Simulation summary

Compound & Symmetry & Theory & Computed min. direct gap [eV] \\
\hline
MgCN2 & R-3m, rhombohedral & mBEEF & 5.562 \\
SnZn4Te5 & Imm2, orthorhombic & hybrid DFT (HSE06) & 1.889 \\